Simulation summary

We ran r²SCAN on Fr2CuF8 [I4/mmm] and found that its E(VB) − E(VB−1) in the spin channel of the valence-band maximum is 0.49 eV.

When Li2CoFeO4 [Imma] is calculated with r2SCAN+U, the E(VB) − E(VB−1) in the spin channel of the valence-band maximum is 0.00 eV.

We ran r²SCAN on Ag2NiGeS4 [P1] and found that its E(VB) − E(VB−1) in the spin channel of the valence-band maximum is 0.28 eV.

We ran r²SCAN on BaRuO4F [P-1] and found that its E(VB) − E(VB−1) in the spin channel of the valence-band maximum is 0.00 eV.